Computed values

compound & symmetry & functional & V/N [Å3/atom] \\
\hline
B2Ga5InSb8 & No. 160 & r2SCAN+D3(BJ)-ATM+SOC & 26.5 \\